Simulation summary

compound  space group  method  remark  energy of mixing from In2GaP3 and In2GaAs3 in the Imm2 structure [meV/atom]
As5Ga2In4P  Cm  rSCAN  doubtful: it includes the strain energy of another functional's geometry  5.652